Computed values

Crystal & Space group & Method & E_f [eV/atom] \\
\hline
SnAg5 & R32, no. 155 & DFT (LDA) & -0.03 \\
Ca4BiTeSBr & I-4m2 & rVV10 & -1.66 \\
ReW2TaP4 & P-6m2, no. 187 & PET-OMat-S (machine-learned potential) & -0.47 \\
Cd3MgTe3Se & Pm, no. 6 & MS1 & -0.61 \\
HgCdMgS3 & Cm, no. 8 & PET-OMAD-S (machine-learned potential) & -0.74 \\
Sn3La6O2 & I4/mmm, no. 139 & r²SCAN+rVV10 & -1.73 \\
AgPdRb2F6 & Fm-3m, no. 225 & SevenNet-l3i5 (machine-learned potential) & -1.96 \\
Zn2SiGeSb4 & I-4, no. 82 & DFT-PBEsol & 0.04 \\